First-principles data

Formula & Case & Functional & Remark & Quadrupole coupling C_Q of ⁷¹Ga [MHz] \\
\hline
low-density amorphous InGaZnO$_4$ (4.75 g/cm³) & Ga atom (bonded to 4 O; 2.93 Å from the defect) at interstitial H (charge -1; as a hydroxyl; nearest metals In at 2.5 Å, Zn at 2.5 Å, In at 2.8 Å, Ga at 2.9 Å and In at 3.0 Å) & LAK on r2SCAN geometries & such values missed their lab check; a learned potential made the glass; metals trap two of the electrons, and in HSE06 such forms are almost never as stable as charge +1 & 12.3 \\